Q: What does hybrid DFT (HSE06) give for Cs2SrPbBi2 (space group P-4m2, tetragonal)?
A: The elastic constant C33 is 20.03 GPa, the elastic constant C44 is 3.72 GPa, the Poisson's ratio (Hill average) is 0.355, the longitudinal speed of sound in a polycrystal is 1.950 km/s, the transverse speed of sound in a polycrystal is 0.924 km/s and the elastic Debye temperature is 85.13 K.

Task: estimate the MACE-MPA-0+D3(BJ) (machine-learned potential) result for Mg2Zn3CdO6 (space group P1, triclinic).
Answer: bulk modulus 121 GPa